Calculated properties

Task: estimate the NEVPT2 result for perovskite yttrium scandate.
Answer: Cr³⁺ ⁴T2 band energy 2.104 eV and E(⁴T_1(F)) of Cr³⁺ 3.13 eV